First-principles data

With r2SCAN meta-GGA, we obtain for Ba2LaNbO6 (space group P21/c) a net magnetization of 0.00 μB/atom. Calculations on Rb4Sb2O5 (space group P21/m) with DD-r2SCANH with spin-orbit coupling yield a theoretical band gap of 4.66 eV. With HSE06 hybrid DFT, we obtain for VBr3 (space group R-3) a theoretical min. direct gap of 2.52 eV. Calculations on Pb2YSbO6 (space group C2/c) (temperature: 300) with Boltzmann equation in r2SCAN yield a r2SCAN BTE lattice thermal conductivity at 300 K, averaged over x, y and z of 1.41 W m-1 K-1.